DFT results

Q: What does HSE06 give for Hf4Bi5Sb3 (space group Fmm2) (remark: doubtful)?
A: The average DOS within approximately ±0.4 eV of the Fermi level is 0.298 states/eV per atom.

Task: estimate the optB88-vdW result for Ca2Zn4InGa3 (space group P-4m2).
Answer: average DOS within approximately ±0.4 eV of the Fermi level 0.349 states/eV per atom

Q: What does AM05 give for a Mg-for-Zn substitution in CrRu2Zn (space group P4/mmm) (x_Mg = 25%)?
A: The average DOS within approximately ±0.4 eV of the Fermi level is 0.875 states/eV per atom.

Task: estimate the r2SCAN result for a Ga-for-Sn substitution in Pd9CuSn2 (space group P4/mmm) (1 in every 4 substituted).
Answer: average DOS within approximately ±0.4 eV of the Fermi level 0.758 states/eV per atom

Task: estimate the PBEsol result for neutral antisite Si on the Ge sublattice in CaIr2SiGe (space group I4mm) (25 atoms/cell).
Answer: average DOS within approximately ±0.4 eV of the Fermi level 0.304 states/eV per atom

Task: estimate the r2SCAN+SOC result for a neutral Cu interstitial in FrAgF5 (space group C2/m) (28-atom cell).
Answer: average DOS within approximately ±0.4 eV of the Fermi level 0.248 states/eV per atom

Q: What does HSE06 give for Ba3SrPd2Ag6Ga8 (space group Fmm2)?
A: The average DOS within approximately ±0.4 eV of the Fermi level is 0.446 states/eV per atom.

Q: What does r2SCAN-L give for Zr substituting for V (12-fold site) in V5Se4 (space group I4/m) (1 in 15)?
A: The average DOS within approximately ±0.4 eV of the Fermi level is 0.712 states/eV per atom.